First-principles data

formula; case; functional; remark; emission linewidth at 0 K for hole capture by the -1 charge state [eV]
m-HfO2; vanadium substitutional on hafnium, net spin 1 μB at charge 0 and 2 μB at charge -1; DFT (r2SCAN); "the host also self-traps holes; such values missed their lab check"; 0.50